| crystal | symmetry | system | method | result |
|---|---|---|---|---|
| lutetium protactinium nitride (LuPa₃N₄) | #129 | - | r2SCAN | bulk modulus K 221 GPa |
| copper beryllium aluminum oxide (CuBe₃AlO₅) | #156 | - | r2SCAN | electronic contribution to the dielectric constant from r2SCAN 4.20 |
| (100) In₃SbSe₃ surface | #62 | - | r2SCAN+rVV10 | surface formation energy 0.6 J/m2 |
| CdSnO₄H₂ | #12 | - | HSE06 | theoretical band gap 3.5 eV |
| Zn₂Cd₂PSeSBr | #17 | neutral Cd vacancy (VCd) | r2SCAN | change in total cell magnetization due to one vacancy 0.00 μB |
| silver palladium iridium sulfide (Ag₁₅Pd₂Ir₁₅S₃₂) | #10 | - | r2SCAN | formation energy per atom -0.4 eV per atom |
| (120) olivine-type LuNaSiO₄ surface | - | - | r2SCAN | surface formation energy 1.2 J/m2 |
| NbTi₁₅CuPb₇O₄₀ | #8 | - | r2SCANh | atomic volume 14 A^3/atom |
| intermetallic Ba₂HfZrPd₄ | #123 | - | r2SCAN | magnetic moment per atom 0.0 μB per atom |
| GeSiO₄ | #20 | - | r2SCANh | theoretical minimum direct energy gap 6.24 eV; volumetric mass density 3.17 g/cm^3; signed distance to the hull of all other phases (positive above) 49 meV per atom |
| BeSi₃₀N₄₀ | #6 | - | r2SCAN | atomic volume 10 A^3/atom |
| Ir2GeSi | P21 | - | r2SCAN | volumetric mass density 14.50 g/cm^3; E_coh per atom 6.05 eV per atom; DOS at E_F 0.088 per eV per atom |
| TlGa₂B₃O₉ | #165 | - | r2SCAN+rVV10 | formation energy per atom -2.2 eV per atom |
| InGaTe3 | Cc | - | r2SCAN+rVV10 | magnetic moment per atom 0.0 μB per atom |
| potassium calcium arsenide (KCaAs) | #129 | - | r2SCAN | formation energy per atom -1.0 eV per atom |
| neodymium nickel silicide (NdNiSi₂) | #63 | (110)-oriented surface, no spin | r2SCAN | surface formation energy 1.5 J/m2 |